First-principles data

With r2SCAN meta-GGA, we obtain for potassium trichloronickelate(II) in C2/m (remark: doubtful: the gap is so narrow that the bands may be inverted) a hole mass (harmonic mean over directions) of 2.564 m_e. With rVV10, we obtain for Mo4S5Se2Te in Pm a hole mass (harmonic mean over directions) of 0.919 m_e, a shear modulus (Hill average) of 30.07 GPa, a Young's modulus (Hill average) of 75.23 GPa and a Poisson's ratio (Hill average) of 0.251. With r2SCAN meta-GGA, we obtain for CsRb2I3Br6 in C2/m (remark: doubtful) a hole mass (harmonic mean over directions) of 1.379 m_e. With r2SCAN meta-GGA, we obtain for Ag2Ga2SSe3 in C2 a hole mass (harmonic mean over directions) of 0.321 m_e and a median energy of the optical transitions of 5.133 eV.